| formula | symmetry | system | functional | result |
|---|---|---|---|---|
| cadmium tin oxide (CdSnO3) | C2/m, #12 | -3% (010) biaxial strain, out-of-plane dimension fixed | PBE | ΔE vs. the undeformed cell 20.39 meV atom⁻¹; mean in-plane normal stress in the tension-positive convention -7.462 GPa |
| Ge5SnN8 | I-4 | - | PBEsol | K_0 169 GPa |
| hafnium zirconium titanium oxide (HfZr2TiO8) | C222, #21 | +3% shear, axes [010] and [100] | PBEsol | avg. NN distance r_NN 2.005 Å; minimum first-shell distance around Hf 2.066 Å; largest Hf–ligand distance in the first coordination shell 2.075 Å |
| ordered Si0.5Sn0.5 | P63mc, #186 | at a pressure of 6 GPa | PBEsol | length of lattice vector a 4.125 Å; cell length c 20.24 Å; calculated density 4.904 g cm⁻³; avg. NN distance r_NN 2.525 Å; minimum first-shell distance around Si 2.523 Å; largest Si–ligand distance in the first coordination shell 2.540 Å |